Simulation summary

Formula & Symmetry & Method & Remark & Result \\
\hline
Cu$_{2}$IrNi$_{3}$ & P$\bar{3}$m1, trigonal & PET-OMat-S (machine-learned potential) & - & G$_{VRH}$ 79.97 GPa; VRH-averaged elastic modulus E 211.1 GPa; elastic stiffness coefficient c$_{11}$ 333.3 GPa; elastic stiffness coefficient c$_{12}$ 137.6 GPa; elastic stiffness coefficient c$_{13}$ 118.5 GPa; elastic stiffness coefficient c$_{33}$ 341.4 GPa \\
SrMnNiAs2 & I-4m2 & r2SCAN & - & density of states within about 0.2 eV of the Fermi energy 0.476 states/eV per atom; spin polarization P close to the Fermi level 66.77 %; G$_{VRH}$ 27.50 GPa; VRH-averaged elastic modulus E 71.60 GPa; elastic stiffness coefficient c$_{11}$ 120.4 GPa; elastic stiffness coefficient c$_{12}$ 28.08 GPa \\
Ca$_{4}$O$_{10}$Ti$_{3}$ & I4/mmm, tetragonal & r2SCAN & - & V/N 11.9 Å³ per atom \\
lead metaborate (PbB$_{2}$O$_{4}$) & Cccm, orthorhombic & LDA & - & V/N 10.7 Å³ per atom \\
As$_{4}$BCs$_{6}$Ga & C2, monoclinic & HSE06 & - & V/N 43.2 Å³ per atom \\
Cd$_{4}$SSn$_{2}$Te$_{5}$ & P3m1, trigonal & optB88-vdW & - & theoretical VBM–CBM gap 0.00 eV \\
HfPbRb$_{2}$Se$_{4}$ & P1, triclinic & HSE06 & doubtful: it includes the strain energy of another functional's geometry & energy relative to the ordered P2/m structure -8.107 meV/atom \\
C$_{2}$HfNi & P4/nmm, tetragonal & HSE06 & - & elastic stiffness coefficient c$_{33}$ 562.6 GPa; elastic stiffness coefficient c$_{44}$ 70.75 GPa; Voigt-Reuss-Hill Poisson ratio ν$_{VRH}$ 0.296; longitudinal wave speed c$_{L}$ in a polycrystal 6.128 km s⁻¹; transverse sound velocity v$_{t}$ of the polycrystalline aggregate 3.298 km s⁻¹; Debye characteristic temperature from elastic data 509.0 K \\